Calculated properties

Si(100)-(2×1):H,NH$_2$ (one of each per dimer, NH$_2$ at the same end of every dimer in a row), band of the rock of CH3 bonded to Si (the 3rd highest in wavenumber of 3 such; 2 modes per cell) at the reacting site after the step N-H* + SiMe3(NMe2) → N-SiMe3* + HNMe2, 1.2 nm² surface cell by DFT (PBEsol) (remark: not checked against measurements; the product may have lower forms) → absolute IR intensity A per cell (E-field perpendicular to the surface) 0.1 km/mol
(101)-oriented alpha-cristobalite SiO$_2$ with 4.9 Q3 Si-OH surface sites per nm², band of the Si-O stretch of OH bonded to Hf and Si (mixed with the motion of the slab's own bonds; one mode per cell) at the reacting site after the step Hf-O-H* + ZrCl4 → Hf-O-ZrCl3* + HCl (earlier: HfCl4 binds at O-H and loses Cl as HCl, then H2O replaces the grafted group's Cl with OH, releasing HCl (three times)), 1.6 nm² surface cell by DFT (PBEsol) (remark: not checked against measurements; the product may have lower forms; less sure, as it couples to atoms that were held; rough, from few k-points) → in-plane infrared intensity I$_x$ + I$_y$ per cell 280 km/mol